Computed values

Crystal & Symmetry & Theory & Remark & net spin moment [μB per atom] \\
\hline
Ti3B4H & #166 & r²SCAN & the magnetic order is undecided & 0.03 \\
Na3SnSb3Te7 & #146 & r²SCAN+rVV10 & - & 0.00 \\
CuAu-type ZrHg & - & PBEsol & - & 0.00 \\
PdCd & P4/mmm & r²SCAN & - & 0.00 \\
CoRh2IrS6 & #148 & r²SCAN & - & 0.00 \\
vacancy-ordered double perovskite Cs2TeBr6 & - & r²SCAN+rVV10 & - & 0.00 \\
Rb2MoO3(SeO3) & #62 & r²SCAN & - & 0.00 \\
PdSn4 & #229 & r²SCAN & - & 0.00 \\
Au4HgTl2 & #166 & PBEsol & - & 0.00 \\
AgReO4 & #74 & r²SCAN & - & 0.00 \\
LaRh2Ga2 & #129 & r²SCAN & - & 0.00 \\
NaSrBrCl2 & #186 & PBEsol & - & 0.00 \\